{"formula": "MgLaCo₂P₂ (magnesium lanthanum cobalt phosphide)", "sg": "No. 164", "xc": "vdW-DF-C09", "DOS within ~0.2 eV of EF [states/eV per atom]": 0.617}
{"formula": "Pd3In2Ge", "sg": "P6/mmm", "xc": "RPA@r2SCAN", "E_f [eV per atom]": -0.3}